{"formula": "Sr4Zr4O11", "sg": "Pm", "xc": "r2SCAN meta-GGA", "K0 [GPa]": 139}
{"formula": "Ba4Cu5Ag", "sg": "R3m", "xc": "r2SCAN meta-GGA", "K0 [GPa]": 26}
{"formula": "Zn4Be3Ge3O12S", "sg": "P-43n", "xc": "r2SCAN meta-GGA", "K0 [GPa]": 125}
{"formula": "stannic selenate", "sg": "P-3", "xc": "r²SCAN+rVV10", "K0 [GPa]": 38}
{"formula": "BaSr3Al8", "sg": "Pmm2", "xc": "r2SCAN meta-GGA", "K0 [GPa]": 45}
{"formula": "Zr8Ru7OsTe8", "sg": "F-43m", "xc": "r2SCAN meta-GGA", "K0 [GPa]": 152}
{"formula": "tetragonal lanthanum oxide fluoride", "sg": "P4/nmm", "xc": "r2SCAN meta-GGA", "K0 [GPa]": 114}
{"formula": "X1-lutetium monosilicate", "xc": "r2SCAN meta-GGA", "K0 [GPa]": 124, "experiment": "Lu2SiO5 (C2/c): bulk modulus = 135 GPa"}